Crystal & Symmetry & Case & Theory & Remark & Result \\
\hline
transition state of oxygen in-diffusion at the (111) surface of iridium & - & 1.7 O atoms/nm², between its most stable site up to 2.15 Å deep and that 2.15 to 4.3 Å deep & rev-vdW-DF2 & magnetic, but relaxed without spin; the saddle leads to a state with a displaced host atom & wavenumber ν̃ of the lower of two localised O modes across the path in a static lattice 537 1/cm; upper transverse-mode frequency of oxygen in the rigid-lattice approximation 614 1/cm \\
gas-phase insertion Ru(CH3)Cp(CO)2 + SiH2 → Ru(SiH2CH3)Cp(CO)2 & - & - & r2SCAN-D4 on a saddle from the learned potential OrbMol-v2 & not checked against measurements; DFT didn't confirm this saddle & electronic energy change from the separated reactants to the transition structure on the singlet potential energy surface 17.2 kJ mol⁻¹ \\
Al$_3$Ti & I4/mmm & free-standing (001) nanofilm (thickness 1.93 nm), D022 structure, 9 atomic layers, both faces Al-terminated, 300 K, current along [010] & PBEsol on rescaled r2SCAN geometries & not checked against measurements & Sharvin conductance per width G$_{Sh}$/W at a Fermi-level offset of -0.2 eV 10.2 G₀/nm; Sharvin conductance per width G$_{Sh}$/W at a Fermi-level offset of -0.1 eV 9.35 G₀/nm; Sharvin conductance per width G$_{Sh}$/W at a Fermi-level offset of +0.1 eV 9.00 G₀/nm; Sharvin conductance per width G$_{Sh}$/W at a Fermi-level offset of +0.2 eV 9.72 G₀/nm \\
the gas-phase dissociation Cu(OAc)2⁻ (rearranged) → Cu(OAc) + OAc⁻ & - & - & ωB97M-V//ωB97X-D3(BJ) & not checked against measurements; the double hybrid and the other functionals disagree & 0 K dissociation energy 2.85 eV \\